1. Sr6CdZr(BO3)6 in R-3: DFT-r2SCAN one-dimensional rms displacement of Sr atoms at 0 K 0.042 angstrom, one-dimensional rms displacement of Cd atoms at 0 K 0.038 angstrom, one-dimensional rms displacement of Zr atoms at 0 K 0.033 angstrom, one-dimensional rms displacement of B atoms at 0 K 0.054 angstrom, one-dimensional rms displacement of O atoms at 0 K 0.061 angstrom
2. La<sub>2</sub>CoInO<sub>6</sub> in P2<sub>1</sub>/c, monoclinic: r2SCAN+U one-dimensional rms displacement of La atoms at 0 K 0.033 angstrom, one-dimensional rms displacement of Co atoms at 0 K 0.033 angstrom, one-dimensional rms displacement of In atoms at 0 K 0.031 angstrom, one-dimensional rms displacement of O atoms at 0 K 0.057 angstrom
3. monoclinic Ca1 Ni1 O12 P4 in C2/c, monoclinic: r2SCAN+U one-dimensional rms displacement of Ca atoms at 0 K 0.048 angstrom, one-dimensional rms displacement of Ni atoms at 0 K 0.041 angstrom, one-dimensional rms displacement of P atoms at 0 K 0.042 angstrom, one-dimensional rms displacement of O atoms at 0 K 0.061 angstrom
4. Ba2Si3O8 in P21/c: DFT-r2SCAN one-dimensional rms displacement of Ba atoms at 0 K 0.039 angstrom, one-dimensional rms displacement of Si atoms at 0 K 0.043 angstrom, one-dimensional rms displacement of O atoms at 0 K 0.062 angstrom
5. LiNbO<sub>2</sub> in R3m, rhombohedral: DFT-r2SCAN one-dimensional rms displacement of Li atoms at 0 K 0.090 angstrom, one-dimensional rms displacement of Nb atoms at 0 K 0.028 angstrom, one-dimensional rms displacement of O atoms at 0 K 0.050 angstrom
6. ZnGaSnSb<sub>3</sub> in Imm2, orthorhombic: r2SCAN+rVV10 one-dimensional rms displacement of Zn atoms at 0 K 0.050 angstrom, one-dimensional rms displacement of Ga atoms at 0 K 0.047 angstrom, one-dimensional rms displacement of Sn atoms at 0 K 0.041 angstrom, one-dimensional rms displacement of Sb atoms at 0 K 0.040 angstrom
7. RbCr<sub>3</sub>S<sub>3</sub> in P6<sub>3</sub>/m, hexagonal: DFT-r2SCAN one-dimensional rms displacement of Rb atoms at 0 K 0.057 angstrom, one-dimensional rms displacement of Cr atoms at 0 K 0.046 angstrom, one-dimensional rms displacement of S atoms at 0 K 0.053 angstrom
8. AgMgCrF<sub>6</sub> in P-31c, trigonal: r2SCAN+U one-dimensional rms displacement of Ag atoms at 0 K 0.047 angstrom, one-dimensional rms displacement of Mg atoms at 0 K 0.054 angstrom, one-dimensional rms displacement of Cr atoms at 0 K 0.043 angstrom, one-dimensional rms displacement of F atoms at 0 K 0.065 angstrom